DFT results

Compound & Symmetry & System & Method & Computed energy band gap [eV] \\
\hline
B$_2$NP & R3m, rhombohedral & +1.5% (0001) biaxial strain & GFN1-xTB (tight binding) & 0.80 \\